DFT results

* Zn₂HfO₄ [Cmmm]: DFT-r2SCAN static dielectric constant 23.2
* Mg₂SnGeAs₂P₂ [C2]: DFT-r2SCAN static dielectric constant 11.4
* Zn₆HfO₈ [Fm3̄m]: DFT-r2SCAN static dielectric constant 25.0
* MgLu₂SnO₆ [R3̄], using the MgLa₂SnO₆ cell parameters: DFT-r2SCAN static dielectric constant 15.3
* ordered Si₀.₂₅Ge₀.₇₅O₂ [P4̄]: DFT-r2SCAN static dielectric constant 4.6
* Zn₂HfSnO₆ [R3]: DFT-r2SCAN static dielectric constant 16.7
* magnesium hexafluorosilicate [Fm3̄m]: DFT-PBEsol static dielectric constant 4.4
* YAlO3 [Pnma], at 6 GPa: DFT-PBEsol static dielectric constant 15.9 [observed: YAlO3 (Pnma) at ambient pressure: static permittivity = 15.7 (at 10 GHz)]
* ordered In₀.₂Ga₀.₈P [R3m], uniaxially strained by -2% along [0001]: DFT-PBEsol (remark: doubtful) static dielectric constant 13.0
* β-silver aluminate, under biaxial strain of -1.2% in the (001) plane: DFT-PBEsol (remark: doubtful) static dielectric constant 9.7
* Ba₄AsCl₅ [Immm]: DFT-PBEsol static dielectric constant 10.0
* MgSe [P42/mnm], +0.8% biaxial strain in the (100) plane: GAM static dielectric constant 7.5
* YCuSe₂ [R3̄m]: DFT-r2SCAN static dielectric constant 9.7
* HgPbF₆ [R3̄]: DFT-PBEsol (remark: doubtful) static dielectric constant 8.6
* LiAg₃I₄ [I4̄2m], under biaxial strain of +3% in the (001) plane, other dimensions fixed: DFT-r2SCAN static dielectric constant 6.6
* NaCd₂GaSeS₃ [Cm]: DFT-r2SCAN static dielectric constant 8.5